First-principles data

According to DFT (PBEsol), a periodically ordered alloy containing 1 P_N per 8 N lattice sites in aluminium nitride (P6₃mc) (wurtzite-type, uncharged Al₈N₇P cell in space group P3m1, [0001] tensile loading with all other stresses relaxed to zero) (remark: not checked against measurements; earlier instabilities weren't tested) has a theoretical tensile strength, taken at the first true-stress peak of 29.3 GPa, an engineering strain corresponding to the ideal tensile strength of 12.5 % and a change in ideal tensile strength relative to the pure host of -28.6 %.

According to DFT (PBEsol), GeTe (R3m) (polar rhombohedral structure, in tension along [10-10], other stresses relaxed) (remark: the same calculation in r2SCAN missed its lab check; the functionals may not fail in the same way) has a theoretical tensile strength, taken at the first true-stress peak of 0.68 GPa.